DFT results

interstitial C at the Σ5 symmetric tilt grain boundary (310)[001] in NiSi2 with the fluorite (CaF2) structure, 0.92 nm² per solute atom by RPBE (remark: not checked against measurements; the fracture surfaces are metastable; the cut leaves faces that lie above the crystal's plain ones) => ΔW_sep per solute atom (Rice-Wang), as-cleaved solute site, negative for embrittlement 0.20 eV
dried amorphous SiO2, with strained, exposed Si and 1.4 free OH per nm², band of the umbrella of CH3 bonded to Si (3 modes per cell) at the reacting site after the step O-H* + SiMe3(NMe2) → O-SiMe3* + HNMe2, 1.5 nm² cell by r2SCAN+rVV10 (remark: not checked against measurements; one small patch, and a learned potential made the glass; the product may have lower forms) => IR intensity per cell from the dynamic dipole normal to the surface 33 km/mol
rearrangement of adsorbed Ta(CH3O)(NH3) to adsorbed Ta(CH3OH)(NH2) on the N-terminated (10-11) surface of ε-TaN by RPBE//rev-vdW-DF2 (remark: this method puts whole depositions too far uphill) => surface reaction energy ΔE, each adsorbate in its own cell 0.75 eV
isolated slab with 8 metal-atom layers built from bulk P42/nmc Hf0.5Zr0.5O2 in the (112) orientation, indexed with a = 3.6 Å, b = 3.6 Å, c = 5.2 Å, Hf and Zr on alternating planes, each surface with 1 × (2 F in place of one O) per 37 Å² by r2SCAN+rVV10 (remark: not checked against measurements; the film left that phase as it relaxed, and what it became depends on the search) => layer-averaged bond length for cation layer 1 (layer 1 outermost, both faces averaged) 2.075 Å, layer-averaged bond length for cation layer 2 (layer 1 outermost, both faces averaged) 2.129 Å, layer-averaged bond length for cation layer 3 (layer 1 outermost, both faces averaged) 2.133 Å, layer-averaged bond length for cation layer 4 (layer 1 outermost, both faces averaged) 2.135 Å
isolated slab with 5 metal-atom layers built from bulk Fm-3m HfO2 in the (100) orientation, bare slab, symmetry preserved by r2SCAN+rVV10 (remark: not checked against measurements; keeps its phase only while its symmetry is held) => mean interplanar spacing of cation planes 1 and 2 over both film surfaces, indexed from each surface inwards 2.593 Å, mean interplanar spacing of cation planes 2 and 3 over both film surfaces, indexed from each surface inwards 2.541 Å
diamond cubic Si (Fd-3m, #227), O_i-Au_Si associate, charge 0, spin 1/2, about Cs symmetry, nucleus: Au with 4 Si at 2.37 to 2.43 Å, part of the defect, 2.42 Å from the atom with the most spin by PBEsol on HSE06 geometries (remark: transition-metal guests' couplings missed their lab check) => isotropic part of the ¹⁹⁷Au hyperfine tensor -20.1 MHz, gold-197 anisotropic hf parameter b (A∥ = a + 2b) 15.5 MHz
SiH2Cl* → SiHCl* + H* on the Si-terminated Mo3Si(110) surface by optB88-vdW//rev-vdW-DF2 (remark: not checked against measurements) => surface reaction energy ΔE, each adsorbate in its own cell 0.20 eV
polar orthorhombic (Pca21) ZrO2 with Cd on 6.25% of the cation sites and compensating vacancies on 3.12% of the O sites, stress-free, one quasi-random Zr30Cd2O62 cell by DFT (r2SCAN) => tr(ε^S)/3 (static, relative) 25.3, static dielectric constant along the long a axis at fixed strain 21.9, ε22(0), electronic plus ionic, at fixed strain 26.3, low-frequency dielectric constant along [001], the polar axis, at constant strain 27.6
bare (001) surface of C54-TiSi2, Cl atom (bonded to Ti of the surface) of reacted TiCl4 (split into Cl3Ti (on Si and Ti) and Cl (on Ti)), θ = 0.64 nm⁻² by r2SCAN ΔSCF on r2SCAN+rVV10 geometries (remark: its lab check passed, but had no case like this; the thin slab distorts; the surface is metastable, as it has a lower form; other products may be lower) => EB(Cl 2p3/2) (EF = 0, calibrated to one experimental line) 198.07 eV
calcium silicide CaSi2 (R-3m, #166), silicon-on-calcium-site plus calcium monovacancy pair by RPBE (remark: the same calculation in r2SCAN missed its lab check on diffusion in compounds; a lower path may exist) => activation energy for migration within the ab plane 0.76 eV, activation energy for diffusion in the basal plane (formation + migration), stoichiometric crystal at 300 °C 3.05 eV, basal-plane migration barrier relative to the lowest metastable state on the path 0.75 eV
amorphous Ta2O5 surface bearing 4.7 OH groups per nm², reaction O-H* + Ru(EtCp)2 → O-Ru(EtCp)* + EtCpH (Ru(EtCp)2 = bis(ethylcyclopentadienyl)ruthenium) at a full inhibitor layer of (dimethylamino)trimethylsilane (bound by SiMe3(NMe2) + H* → SiC3H9* + C2H7N; 3.9 per nm²), less one molecule per cell,, 1.27 nm² supercell by ωB97M-V//r2SCAN+rVV10 (remark: not checked against measurements; crowded by its periodic images; one patch of a glass that a learned potential made; the slab has a lower form) => Ea from the adsorbed state 2.70 eV
indium arsenide InAs (F-43m, #216), As-site Ge at the (111) ISF, defect charge of -1 by r2SCAN (VASP) (remark: not checked against measurements; uncertain by about 0.005 eV from the potential step across the fault) => dopant segregation energy at the site closest to the fault plane, taken from the side of the polar fault with the lower dopant energy, negative values meaning segregation is favored 0.031 eV, dopant segregation energy at the most favorable site near the fault, taken from the side of the polar fault with the lower dopant energy, negative values meaning segregation is favored 0.009 eV
SiO2 on strained Si0.75Ge0.25(110), lattice-matched in-plane to Si, Si dangling bond (backed by three Si, a centre of the Pb family) near the interface, within Si0.75Ge0.25, 0.8 Å from interface no. 2 by hybrid DFT (HSE06) (remark: one site in one model; one charge is only metastable; this method failed its lab check on Si and SiC) => +1/0 CTL relative to the Si0.75Ge0.25 VBM -0.04 eV, trap depth below the Si0.75Ge0.25 conduction band edge, +1/0 transition 0.94 eV, ε(+1/0) − E_VBM, a-SiO2 3.83 eV, Ec − E(+1/0), amorphous SiO2 3.65 eV
cubic CdS (F-43m, #216), Zr_Cd by DD-RSH-CAM (remark: less sure for a partly filled d or f shell) => (+2/+1) thermodynamic transition level above the valence band edge 2.26 eV, (+2/+1) thermodynamic transition level below the conduction band edge 0.42 eV
the aqueous equilibrium [Co(C6H4O2)(H2O)4] + C6H4O2²⁻ ⇌ [Co(C6H4O2)2]²⁻ + 4 H2O, ligand, in any protonation state: catecholate by LC-ωPBE-D3(BJ)/SMD//B3LYP-D4 with no outer waters (remark: the same calculation in ωB97M-V/SMD missed its lab check; the method's mean absolute error on like measurements is 8.8 log units) => log₁₀ K_bind (25 °C) 24.2
a-InGaO (In:Ga = 1:5), O atom (neighbours Ga at 1.81 Å (which has 3 O), In at 2.09 Å (6 O), In at 2.20 Å (6 O); 3.06 Å from the defect) at an O vacancy (charge +1; the missing O was bonded to 1 In and 2 Ga; nearest metals Ga at 1.6 Å, Ga at 1.7 Å, In at 2.6 Å, Ga at 3.3 Å and In at 3.7 Å) by DFT (r2SCAN) (remark: a learned potential made the glass; this form is never the stable one in HSE06) => s-projected atomic spin population (PAW sphere) 0.003 electrons, np↑ − np↓ within the atomic PAW sphere 0.045 electrons